## selenium (Se) (C2/m)
PBE+D2 results
remark: doubtful
DOS within ~0.2 eV of E_F: 0.186 states/eV per atom